With GGA-PBEsol, we obtain for SnSeN2S (I-4m2) (+1% uniaxial strain along [110]) a mean transverse normal strain of -0.309 %.
Calculations on tetragonal Pb2ScNbO6 (P4/mmm) with r²SCAN yield a ΔHf of -2.5 eV/atom.